crystal	system	theory	remark	result
α-gallium mononitride	H$_{i}$–Sn$_{Ga}$ complex, M$_{tot}$ = 0 μ_B at q = +2, M$_{tot}$ = 1 μ_B at q = +1, metastable state at q = +2	HSE06	one charge is never the lowest (negative U); the pair isn't bound at some charges; one vibration describes it poorly; such barriers missed their lab check, and real ones can be far lower	classical h⁺ capture barrier (CCD curve crossing, q$_{initial}$ = +1) 0.71 eV
diamond cubic elemental silicon	C$_{i}$–Sb$_{Si}$ complex, total magnetization (μB): 0 for q = +1, 1 for q = 0	r2SCAN	such values missed their lab check	reorganization energy in charge state +1, from the optimized geometry of charge state 0 0.16 eV; electron–phonon coupling strength (Huang–Rhys factor) in charge state +1, from the geometry of charge state 0 8.1; effective vibrational quantum ħΩ at charge +1 along the generalized coordinate Q between charge states +1 and 0 19 meV; reorganization energy in charge state 0, from the optimized geometry of charge state +1 0.10 eV; electron–phonon coupling strength (Huang–Rhys factor) in charge state 0, from the geometry of charge state +1 5.2; effective vibrational quantum ħΩ at charge 0 along the generalized coordinate Q between charge states +1 and 0 19 meV
Cl-decorated O vacancy near the interface of amorphous HfO$_2$ on amorphous SiO$_2$	1.2 Å deep in a-HfO$_2$, measured from interface 1	r2SCAN	one site in one model; a metastable level in HSE06; the glass itself may hold the carrier; the same calculation in HSE06 missed its lab check	thermodynamic transition level ε(0/-1) relative to the valence band maximum of amorphous HfO$_2$ 3.92 eV
Ga$_2$O$_3$ in the amorphous phase	Ga atom (neighbours O at 1.85, 1.87, 1.90 and 1.95 Å; nearest metal Ga at 2.85 Å; 2.15 Å from the defect) at an O vacancy (charge +2; the missing O was bonded to 3 Ga; nearest metals Ga at 2.1 Å, Ga at 2.1 Å, Ga at 2.2 Å, Ga at 3.1 Å and Ga at 3.1 Å)	HSE06 ΔSCF on r²SCAN geometries	not checked against measurements; a learned potential made the glass; without the cell's charged background, about 0.2 eV higher per unit of positive charge	core-electron binding energy shift ΔCEBE of Ga 2p from the Ga mean in the defect-free film 0.74 eV